crystal  space group  system  functional  substitution energy [eV]
ordered MoSe0.75Te1.25  Pm, No. 6  substitutional S impurity at the Se site (S(Se)) (site 1 of 3), 1 in every 6 substituted  r2SCAN+rVV10  -0.31
LiZnPO4  I-4  Ge substituting for P, 1 in 5  DFT-PBEsol  5.31
SrNi2Si2N  I4/mmm, No. 139  substitutional Ba impurity at the Sr site (Ba(Sr)), 1 in every 5 substituted  PET-OMAD-S (machine-learned potential)  0.48
HgZn4SSe4  R3m  P substituting for Se (site 1 of 4), 1 in 12  PET-OMat-S+D3(BJ) (machine-learned potential)  1.58